Computed values

crystal  space group  system  functional  result
RhFe  I4₁/amd, no. 141  -  r2SCAN  density ρ 9.836 g/cm^3; average nearest-neighbor distance ⟨d_NN⟩ 2.578 Å; unit-cell edge length a 3.645 Å; c-axis lattice parameter 8.068 Å; mean bond length between the Fe site and its 12 nearest neighbours 2.671 Å
MnPt2Pd8  C2/m  spins alternating (010) planes  PBEsol  density ρ 13.48 g/cm^3; average nearest-neighbor distance ⟨d_NN⟩ 2.706 Å